Computed values

ensemble Monte Carlo (on r2SCAN's valleys corrected by HSE06, with an input set by hand) run on wurtzite-stannite Cu2ZnGeS4 (Pmn21), bands: hse06, direction: fastest, kelvin: 300, field: 100, length: 50, height: 0.72 (remark: with an input chosen by hand) finished: mean velocity of electrons over their first 50 nm at 100 kV/cm = 2.29 10⁷ cm/s, electron mobility along the field by Monte Carlo = 720 cm²/(V s)
r2SCAN, from the optical spectrum run on Pd₇Te (Fm3̄m) finished: plasma energy of the free electrons = 2.73 eV
r2SCAN+rVV10 run on GaAlO₃ (Pna2₁) (remark: without LO-TO splitting) finished: highest zone-center phonon frequency = 863 cm-1
HSE06 run on Li2BaGeTe4 (I-42m) finished: calculated least direct gap = 0.94 eV, calculated band gap with spin-orbit coupling = 0.94 eV, density = 4.73 g/cm³, energy above competing phases = -14 meV/atom